DFT results

* (001) TlAcOF₂ surface (P4/nmm): band alignment in G0W0 (on r2SCAN's bands) E_vac − E_VBM (G0W0, lowest-energy surface) 5.71 eV, G0W0 electron affinity 1.66 eV
* (111) zinc aluminum selenide surface (Fd3̄m): band alignment in G0W0 (on r2SCAN's bands) E_vac − E_VBM (G0W0, lowest-energy surface) 7.80 eV, G0W0 electron affinity 4.76 eV
* (112̄0) lithium lead iodide surface (P3m1): band alignment in G0W0 (on r2SCAN's bands) E_vac − E_VBM (G0W0, lowest-energy surface) 7.44 eV, G0W0 electron affinity 3.95 eV
* (100) TlLaI₄ surface (C2/m): band alignment in G0W0 (on r2SCAN's bands) E_vac − E_VBM (G0W0, lowest-energy surface) 7.36 eV, G0W0 electron affinity 3.77 eV
* (100) defect chalcopyrite zinc thiogallate surface: band alignment in G0W0 (on r2SCAN's bands) E_vac − E_VBM (G0W0, lowest-energy surface) 8.35 eV, G0W0 electron affinity 4.33 eV
* (110) RbICl surface (I4/mmm): band alignment in G0W0 (on r2SCAN's bands) E_vac − E_VBM (G0W0, lowest-energy surface) 7.29 eV, G0W0 electron affinity 2.97 eV
* (010) ZnGaON surface (Pmc2₁): band alignment in G0W0 (on r2SCAN's bands) E_vac − E_VBM (G0W0, lowest-energy surface) 5.95 eV, G0W0 electron affinity 3.83 eV
* (111) LuBiO₄ surface (P4/nbm): band alignment in G0W0 (on r2SCAN's bands) E_vac − E_VBM (G0W0, lowest-energy surface) 8.06 eV, G0W0 electron affinity 5.96 eV